Computed values

* gas-phase reaction AlH(CH3)Cl → Al(CH3) + HCl: optB88-vdW//PBE0-D3(BJ) (remark: the same calculation in ωB97M-V missed its lab check on main-group barriers; the saddle lies below the separated products) ΔH‡_298 (single step) 257.9 kJ/mol
* homogeneous gas-phase protolytic reaction between SiH2I2 and HI producing SiHI3 and H2: PBE0-D3(BJ)//ωB97X-D3(BJ) (remark: the same calculation in ωB97M-V missed its lab check on activation energies) activation enthalpy at 298 K relative to the separated reactants on the singlet surface 135.2 kJ/mol
* gas-phase reaction Hf(tBu)4 → HfH(tBu)3 + Me2C=CH2: ωB97M-V//PBE0-D3(BJ) (remark: not checked against measurements) ΔH^‡(298 K), single step 151.1 kJ/mol, one-step activation free energy at 298 K and 1 bar 153 kJ/mol, one-step activation free energy at 500 K and 1 bar 153 kJ/mol, one-step activation free energy at 700 K and 1 bar 153 kJ/mol
* the gas-phase abstraction Ru(C6H6)(chd) + OH → Ru(cyclo[CH2CHCHCHCHCH])(C6H6) + H2O, chd: 1,3-cyclohexadiene: r2SCAN-D4//ωB97X-D3(BJ) (remark: the same calculation in ωB97M-V missed its lab check on activation energies; part of the path wasn't followed, so the barrier may be higher) doublet TS enthalpy relative to isolated reactants (T = 298 K) -94.3 kJ/mol
* gas-phase reaction SbH3 + NH3 → SbH2(NH2) + H2: PBE0-D3(BJ) (remark: not checked against measurements; the barrier from the reactants' complex may be much higher) Δ‡H (one step, 298 K, from separated reactants) 169.2 kJ/mol, ΔS‡ (298 K, 1 bar), one step, relative to separated reactants -133 J/(mol K)
* gas-phase reaction Zn(C2H5)Br → ZnHBr + C2H4: CCSD(T)//PBE0-D3(BJ) (remark: the same calculation in ωB97M-V missed its lab check on main-group barriers) ΔH‡_298 (single step) 212.1 kJ/mol
* gas-phase oxidative addition Rh(C2H4)2(acac) + HCl → RhH(C2H4)2(acac)Cl, acac: acetylacetonate: PW6B95-D3(BJ)//ωB97X-D3(BJ) (remark: the same calculation in ωB97M-V missed its lab check on activation energies) activation enthalpy at 298 K relative to the separated reactants on the singlet surface 64.0 kJ/mol
* vapor-phase conversion of MoOCl3 and CO to MoCl3 and CO2 via oxygen transfer: CCSD(T)//ωB97X-D3(BJ) (remark: the same calculation in ωB97M-V missed its lab check on activation energies; its basis overbinds saddles with such heavy atoms, so the barrier is probably too low) doublet TS enthalpy relative to isolated reactants (T = 298 K) 150.8 kJ/mol
* vapor-phase conversion of MoCl4 to Mo(N(CH3)2)Cl3 by protonolysis with HN(CH3)2 (byproduct HCl): PBE0-D3(BJ)//ωB97X-D3(BJ) (remark: the same calculation in ωB97M-V missed its lab check on activation energies) H(TS) − H(separated reactants) at 298 K on the triplet (S = 1) surface 24.6 kJ/mol
* homogeneous gas-phase protolytic reaction between MoOCl4 and CH3OH producing MoO(CH3O)Cl3 and HCl: ωB97M-V//ωB97X-D3(BJ) (remark: this method missed its lab check on activation energies) activation enthalpy at 298 K relative to the separated reactants on the singlet surface 1.6 kJ/mol
* the gas-phase reaction SiEt4 + NH3 → SiEt3(NH2) + C2H6: PBE0-D3(BJ) (remark: not checked against measurements; the barrier from the reactants' complex may be much higher) Δ‡H (one step, 298 K, from separated reactants) 213.5 kJ/mol, ΔS‡ (298 K, 1 bar), one step, relative to separated reactants -146 J/(mol K)
* gas-phase silylation MoO2(acac)2 + SiH4 → MoO2(SiH3)(acac) + Hacac, Hacac: acetylacetone (enol), acac: acetylacetonate: PBE0-D3(BJ)//ωB97X-D3(BJ) (ωB97X-V for some structures) (remark: not checked against measurements) activation enthalpy at 298 K relative to the separated reactants on the singlet surface 178.8 kJ/mol
* gas-phase reaction PtMe2(cod) + NH3 → PtMe(NH2)(cod) + CH4, cod: 1,5-cyclooctadiene: PBE0-D3(BJ) (remark: not checked against measurements; the barrier from the reactants' complex may be much higher) Δ‡H (one step, 298 K, from separated reactants) 145.5 kJ/mol, ΔS‡ (298 K, 1 bar), one step, relative to separated reactants -157 J/(mol K)
* the gas-phase reaction HfCpCl3 + Si(CH3)(OSiH3)3 → Hf(CH3)Cl3 + Si(OSiH3)3(cyclo[CHCHCHCHCH]), second reactant: a molecular model of a methyl; surface modeled: a low-k organosilicate: PBE0-D3(BJ)//ωB97X-D3(BJ) (remark: not checked against measurements; another of the model's groups binds in the highest saddle, which may lie too low; part of the path wasn't followed, so the barrier may be higher) activation enthalpy at 298 K relative to the separated reactants on the singlet surface 220.6 kJ/mol
* gas-phase oxidative addition CoCp(CO) + HI → CoHCpI(CO): ωB97M-V//ωB97X-D3(BJ) (remark: this method missed its lab check on activation energies) H(TS) − H(separated reactants) at 298 K on the triplet (S = 1) surface -6.1 kJ/mol
* the gas-phase oxidative addition Ru(tmm)(CO)2 + SiH2Cl2 → Ru(SiH2Cl)(tmm)Cl(CO)2, tmm: trimethylenemethane: PBE0-D3(BJ)//ωB97X-D3(BJ) (remark: the same calculation in ωB97M-V missed its lab check on activation energies) activation enthalpy at 298 K relative to the separated reactants on the singlet surface -21.2 kJ/mol